When SnGe3 in P3m1, trigonal is calculated with PBEsol, the volume is 25.6 Å³ per atom.
We ran PBEsol on BaCa in P4/mmm, tetragonal and found that its electron-phonon coupling constant λ is 0.402 and its electrons' mean free path at 300 K is 3.658 nm.